Simulation summary

Within r2SCAN+rVV10, a short-circuited TiN(111)/Hf₀.₅Zr₀.₅O₂(001)/TiN(111) capacitor with a polar Pca2_1 film and Ti-terminated electrodes (8 cation planes thick, ordered alloy, rock-salt TiN strained to fit the film, abrupt single-domain model, polarization counted from cubic fluorite, polarized from bottom to top, with one added H atom in the top electrode, one per 79 Å², neutral cell, planes counted from the interface that the polarization points away from) (remark: not checked against measurements; the film became distorted at an interface) is found to have a defect-induced band shift in cation layer 7 with respect to the Fermi level of -0.02 eV and a defect-induced band shift in cation layer 8 with respect to the Fermi level of -0.01 eV.
a RuAl(110)/Pca2_1-ZrO₂(001)/RuAl(110) heterostructure under short-circuit boundary conditions (8 cation planes thick, CsCl-type RuAl strained to fit the film, abrupt single-domain model, polarization counted from cubic fluorite, polarized from bottom to top, with one O moved from the film's outermost layer into the electrode at the bottom interface, one per 80 Å², neutral cell, planes counted from the interface that the polarization points away from) was studied in r2SCAN+rVV10 (remark: not checked against measurements), where its defect-induced band shift in cation layer 7 with respect to the Fermi level equals -0.01 eV and its defect-induced band shift in cation layer 8 with respect to the Fermi level equals 0.00 eV.